Simulation summary

zinc-blende Si0.5Sn0.5 by r²SCAN => energy relative to the R3m structure -60.49 meV/atom